First-principles data

We ran r2SCAN-L on Ta3Mn [Pm-3n, no. 223] and found that its electronic density of states near the Fermi level (within about 0.4 eV) is 1.063 states/eV per atom.

We ran PBEsol on B3NPAs [Cm, no. 8] and found that its electronic density of states near the Fermi level (within about 0.2 eV) is 0.090 states/eV per atom, its modulus of rigidity (Hill average) is 107.9 GPa, its E_VRH is 268.4 GPa, its Poisson's ratio (Voigt–Reuss–Hill average) is 0.244, its v_L (polycrystal) is 9.041 km s⁻¹ and its S-wave velocity of the polycrystalline material is 5.261 km s⁻¹.